WTi3Mo2C6 [C2/m], neutral C vacancy (next to 1 Mo, 3 Ti and 2 W), 36-atom cell | DFT (PBEsol) | average DOS within approximately ±0.4 eV of the Fermi level 0.367 states/eV per atom
Sr-Ru-Sn compound SrRuSn$_3$ [I4mm, #107], Al-for-Sn substitution (6-fold site), substitution level 1/15 | r2SCAN+rVV10+SOC (remark: doubtful: the cells may differ in a second way, such as a distortion that only some of them made, so their differences needn't come from the stated change) | average DOS within approximately ±0.4 eV of the Fermi level 0.553 states/eV per atom
U2RuGa8 [P4/mmm] | r2SCAN meta-GGA (remark: not the ground state) | average DOS within approximately ±0.4 eV of the Fermi level 0.545 states/eV per atom | spin polarization near the Fermi level 19.32 % | largest atomic spin magnetic moment 2.185 μ_B
Au-Cu compound Au$_3$Cu [Pm$\bar{3}$m, #221], Mn-for-Cu substitution, with 25% manganese | MS-B86bl | average DOS within approximately ±0.4 eV of the Fermi level 0.306 states/eV per atom | spin polarization near the Fermi level -9.55 % | total magnetic moment per cell 4.709 μ_B | largest atomic spin magnetic moment 4.257 μ_B
Ta-W-Mo compound TaW$_3$Mo$_2$ [P4/mmm, #123] | DFT (PBEsol) | average DOS within approximately ±0.4 eV of the Fermi level 0.456 states/eV per atom
niobium boride Nb$_3$B$_2$ [P4/mbm, #127], Br-for-B substitution, substitution level 1/12 | HSE06 hybrid DFT | average DOS within approximately ±0.4 eV of the Fermi level 0.246 states/eV per atom
Co8Ga7Ni [Cmmm], middle pair | r2SCAN meta-GGA | average DOS within approximately ±0.4 eV of the Fermi level 0.666 states/eV per atom
Pt-Pd-In compound PtPd$_2$In [P4/mmm, #123], Au-for-Pd substitution, with 25% gold | DFT (PBEsol) | average DOS within approximately ±0.4 eV of the Fermi level 0.553 states/eV per atom
ZrTa3C4 [Pmmm], Ti substituting for Zr, 1 in 4 | r2SCAN+SOC | average DOS within approximately ±0.4 eV of the Fermi level 0.312 states/eV per atom
Cu-Pd-Sn compound Cu$_5$Pd$_3$Sn$_3$ [Cm, #8] | HLE17 | average DOS within approximately ±0.4 eV of the Fermi level 0.298 states/eV per atom
Sr-Rh-Zn compound Sr$_2$Rh$_5$Zn$_5$ [Pmmm, #47], neutral Rh vacancy (next to 3 Rh and 5 Zn), 24-site supercell | optB88-vdW | average DOS within approximately ±0.4 eV of the Fermi level 0.587 states/eV per atom
Fe2Rh6B [Fm-3m], C substituting for B, 1 in 4 | DFT (PBEsol) | average DOS within approximately ±0.4 eV of the Fermi level 0.927 states/eV per atom | spin polarization near the Fermi level -7.26 % | largest atomic spin magnetic moment 3.297 μ_B
GeSiC [P1, #1], Sb-for-Ge substitution (site 3 of 4), substitution level 1/8 | r2SCAN+SOC | average DOS within approximately ±0.4 eV of the Fermi level 0.152 states/eV per atom
MgAuCu2 [I4/mmm], Pd_Au, 20% Pd-doped | DFT-LDA | average DOS within approximately ±0.4 eV of the Fermi level 0.304 states/eV per atom
PtSe2, sheet | DFT (PBEsol) | average DOS within approximately ±0.4 eV of the Fermi level 0.013 states/eV per atom
Ir-Al compound IrAl$_3$ [P6$_3$/mmc, #194], Sn-for-Ir substitution, with 25% tin | DFT-LDA | average DOS within approximately ±0.4 eV of the Fermi level 0.226 states/eV per atom
yttrium silicide YSi$_3$ [I4/mmm, #139], Ti-for-Y substitution (17-fold site), substitution level 1/8 | DFT (PBEsol) | average DOS within approximately ±0.4 eV of the Fermi level 0.415 states/eV per atom
Ba-Co-Ga compound BaCoGa$_6$ [P4/mmm, #123] | r2SCAN+rVV10 | average DOS within approximately ±0.4 eV of the Fermi level 0.487 states/eV per atom
Sc$_2$CS [R$\bar{3}$m, #166] | r2SCAN meta-GGA | average DOS within approximately ±0.4 eV of the Fermi level 0.046 states/eV per atom
Mg-Rh-Al compound Mg$_2$RhAl$_3$ [P6$_3$/mmc, #194] | mTASK | average DOS within approximately ±0.4 eV of the Fermi level 0.332 states/eV per atom
In$_3$Al$_3$P$_5$Sb [P3m1, #156] | HSE06 hybrid DFT | average DOS within approximately ±0.4 eV of the Fermi level 0.040 states/eV per atom
Pd-Ga-Al compound PdGa$_4$Al [I4/mcm, #140], Ni-for-Pd substitution, substitution level 1/4 | r2SCAN+rVV10 (remark: doubtful) | average DOS within approximately ±0.4 eV of the Fermi level 0.232 states/eV per atom
K3ZrNb2O9 [P-3m1], neutral Zr interstitial, 30-atom cell | HISS | average DOS within approximately ±0.4 eV of the Fermi level 0.165 states/eV per atom
titanium niobium gallium carbide TiNbGaC [P$\bar{3}$m1, #164], neutral Nb antisite on the Ga site, 32-site supercell | OFR2 | average DOS within approximately ±0.4 eV of the Fermi level 0.453 states/eV per atom